Computed values

| compound | symmetry | case | functional | work function [eV] |
|---|---|---|---|---|
| Ga5Co2Ba(010) surface | Immm | thickness t = 17.2 Å | hybrid DFT (HSE06) | 3.61 |
| AlZn2Ba(11-20) surface | R-3m | thickness t = 8.8 Å | GAM | 3.12 |